Crystal, Space group, Functional, Result
La5Bi4Sb, I4/m, r2SCAN+rVV10, occupied Bi 6p band centre relative to EF -1.66 eV; per-atom electron population of the occupied Sb(5s) states 1.5; occupied Sb 5s band centre relative to EF -8.59 eV; per-atom electron population of the occupied Sb(5p) states 3.8; occupied Sb 5p band centre relative to EF -1.78 eV
Sr5In4Bi5, P4nc, r2SCAN+rVV10, occupied Bi 6p band centre relative to EF -1.67 eV
La4BiSb2Se, P2/m, r2SCAN+rVV10, occupied Bi 6p band centre relative to EF -2.22 eV; per-atom electron population of the occupied Sb(5s) states 1.5; occupied Sb 5s band centre relative to EF -9.12 eV; per-atom electron population of the occupied Sb(5p) states 3.7; occupied Sb 5p band centre relative to EF -2.31 eV; per-atom electron population of the occupied Se(4p) states 4.6
rock-salt ThAs, -, r2SCAN+rVV10, occupied As 4p band centre relative to EF -3.22 eV
La6Bi3SbTe2, C2/m, r2SCAN+rVV10, occupied Bi 6p band centre relative to EF -2.25 eV; per-atom electron population of the occupied Sb(5s) states 1.5; occupied Sb 5s band centre relative to EF -9.17 eV; per-atom electron population of the occupied Sb(5p) states 3.7; occupied Sb 5p band centre relative to EF -2.37 eV; per-atom electron population of the occupied Te(5s) states 1.6
La4SbSe2S, Imma, r2SCAN+rVV10, occupied Sb 5p band centre relative to EF -2.51 eV; per-atom electron population of the occupied Se(4p) states 4.5; occupied Se 4p band centre relative to EF -4.33 eV; per-atom electron population of the occupied S(3p) states 4.6; occupied S 3p band centre relative to EF -4.55 eV
La6Sb2Se3S, C2/m, r2SCAN+rVV10, occupied Sb 5p band centre relative to EF -2.44 eV; per-atom electron population of the occupied Se(4p) states 4.5; occupied Se 4p band centre relative to EF -4.32 eV; per-atom electron population of the occupied S(3p) states 4.5; occupied S 3p band centre relative to EF -4.57 eV
La6ScTe8, R-3, r2SCAN+rVV10, occupied Te 5s band centre relative to EF -12.06 eV; per-atom electron population of the occupied Te(5p) states 4.4; occupied Te 5p band centre relative to EF -3.76 eV
AgBiSbS4, Imma, r2SCAN+rVV10, occupied Sb 5s band centre relative to EF -9.18 eV; per-atom electron population of the occupied Sb(5p) states 2.3; per-atom electron population of the occupied S(3p) states 4.7; occupied S 3p band centre relative to EF -3.06 eV
ZrTeSeS, P2_1/m, r2SCAN+rVV10, occupied Se 4p band centre relative to EF -3.45 eV; per-atom electron population of the occupied S(3p) states 4.7; occupied S 3p band centre relative to EF -3.39 eV
In3GaBi, P21/m, r2SCAN+rVV10, occupied Ga 4p band centre relative to EF -3.93 eV; per-atom electron population of the occupied Bi(6s) states 1.8; occupied Bi 6s band centre relative to EF -10.63 eV; per-atom electron population of the occupied Bi(6p) states 3.1; occupied Bi 6p band centre relative to EF -2.79 eV
La4GaCBi, Cmcm, DFT (r2SCAN), occupied Ga 4p band centre relative to EF -0.90 eV; per-atom electron population of the occupied C(2p) states 3.1; occupied C 2p band centre relative to EF -1.90 eV; per-atom electron population of the occupied Bi(6s) states 1.6; occupied Bi 6s band centre relative to EF -10.80 eV; per-atom electron population of the occupied Bi(6p) states 3.8